YAgTeSe (space group P21) was studied in HSE, where its ε_inf equals 8.35, its index of refraction (n) equals 2.89, its optical birefringence equals 0.130, its reflectance in the transparent region below the gap equals 0.236 and its clamped-ion polarisability equals 18.1 Å³ per formula unit. cubic Na₃Sb was studied in HSE, where its ε_inf equals 8.36, its index of refraction (n) equals 2.89, its optical birefringence equals 0.000, its reflectance in the transparent region below the gap equals 0.236 and its clamped-ion polarisability equals 17.4 Å³ per formula unit. CsCoO₂ (space group Cmce) was studied in r²SCAN+U and HSE06 (remark: has imaginary modes), where its ε_inf equals 4.03, its ionic part of the relative permittivity equals 6.22, its index of refraction (n) equals 2.01, its optical birefringence equals 0.364, its reflectance in the transparent region below the gap equals 0.112 and its clamped-ion polarisability equals 9.28 Å³ per formula unit. BaTiN₂ (space group P4/nmm) was studied in HSE, where its ε_inf equals 6.72, its index of refraction (n) equals 2.59, its optical birefringence equals 0.144, its reflectance in the transparent region below the gap equals 0.196 and its clamped-ion polarisability equals 10.0 Å³ per formula unit. Ti2Pt2InSb (space group I-42d) was studied in r²SCAN, where its ε_inf equals 19.2, its ionic part of the relative permittivity equals 5.79, its index of refraction (n) equals 4.38, its optical birefringence equals 0.001, its reflectance in the transparent region below the gap equals 0.394 and its clamped-ion polarisability equals 24.3 Å³ per formula unit. Within HSE, BaSr₃Te₄ (space group Pm3̄m) is found to have an ε_inf of 5.32, an index of refraction (n) of 2.31, an optical birefringence of 0.000, a reflectance in the transparent region below the gap of 0.156 and a clamped-ion polarisability of 43.6 Å³ per formula unit. When PbTiO3 (P4mm) is measured, the electronic permittivity is 7 (300 K). When PbTiO3 (tetragonal, P4mm) is measured, the refractive index is 2.75 (at 589 nm). Within HSE, PbTiO₃ (space group P2₁/m) is found to have an ε_inf of 4.71, an index of refraction (n) of 2.17, an optical birefringence of 0.115, a reflectance in the transparent region below the gap of 0.136 and a clamped-ion polarisability of 10.1 Å³ per formula unit. Within HSE, Ni₂ZrSnO₆ (space group R3) is found to have an ε_inf of 4.33, an index of refraction (n) of 2.08, an optical birefringence of 0.027, a reflectance in the transparent region below the gap of 0.123 and a clamped-ion polarisability of 14.1 Å³ per formula unit. InGaWO6 (space group P-31c) was studied in HSE, where its ε_inf equals 4.58, its index of refraction (n) equals 2.14, its optical birefringence equals 0.168, its reflectance in the transparent region below the gap equals 0.132 and its clamped-ion polarisability equals 13.3 Å³ per formula unit. Within HSE, CsFe(SO₄)₂ (space group P3̄) is found to have an ε_inf of 2.73, an index of refraction (n) of 1.65, an optical birefringence of 0.053, a reflectance in the transparent region below the gap of 0.060 and a clamped-ion polarisability of 16.1 Å³ per formula unit. Within HSE, Ag(O2)2F (space group C2/m) is found to have an ε_inf of 2.89, an index of refraction (n) of 1.70, an optical birefringence of 0.219, a reflectance in the transparent region below the gap of 0.067 and a clamped-ion polarisability of 7.64 Å³ per formula unit. grumiplucite (Bi₂HgS₄) was studied in HSE, where its ε_inf equals 9.46, its index of refraction (n) equals 3.08, its optical birefringence equals 0.290, its reflectance in the transparent region below the gap equals 0.259 and its clamped-ion polarisability equals 31.3 Å³ per formula unit.